Rb₂PtC₄N₄ in No. 74, v_Pt by HSE06 => (+2/+1) charge transition level above the VBM 1.49 eV, (+2/+1) charge transition level below the CBM 1.99 eV, (+1/0) charge transition level above the VBM 2.22 eV, (+1/0) charge transition level below the CBM 1.26 eV
majindeite (Mo₃Mg₂O₈), Mo_Mg, site 2b at 1/3 2/3 0.39 by r2SCAN with HSE06 band edges (remark: further charges may be stable) => number of unpaired electrons in the +3 charge state 1, number of unpaired electrons in the +2 charge state 2, number of unpaired electrons in the +1 charge state 3, number of unpaired electrons in the 0 charge state 2
Cu₂SrO₂ in No. 141, La_Sr by DD-RSH-CAM (remark: further charges may be stable) => (+1/-1) charge transition level above the VBM 3.81 eV, (+1/-1) charge transition level below the CBM 0.38 eV
Ca₃Si₂O₇ in No. 14, (010) facet, Ca-terminated, with Ca, Ca and 3 O beneath, from the bulk band edges by HSE06 => EA -0.05 eV
In3GaP4 in P-43m, Eu on In's site by r2SCAN with HSE06 band edges => (0/-1) charge transition level above the VBM 0.86 eV, (0/-1) charge transition level below the CBM 0.71 eV
V0.625Sn0.375O2 in Cmmm, random alloy by r2SCAN+U (remark: The cell didn't keep the structure that is given, since the atoms of one kind of site moved 0.21 Å together, so its values are those of a distorted form) => volume per atom 10.7 Å^3/atom
sulvanite-type NbCu₃S₄, Cl_S, in the growth that favours it most by r2SCAN with HSE06 band edges => defect formation energy of the +1 charge state for E_F at the valence band edge -0.17 eV, defect formation energy of the 0 charge state for E_F at the valence band edge 1.54 eV, defect formation energy of the -1 charge state for E_F at the valence band edge 4.13 eV
SrBa₂O₃ in No. 71, v_Ba by r2SCAN with HSE06 band edges => FWHM at room temperature of the luminescence from electron capture by a centre of charge -1 0.53 eV